Calculations on KCu2Te2 [I4/mmm] with r2SCAN meta-GGA yield a volume of 26 Å³/atom. Calculations on cubic IrPdIn2 [Fm-3m, cubic] with r2SCAN meta-GGA yield a volume of 17 Å³/atom.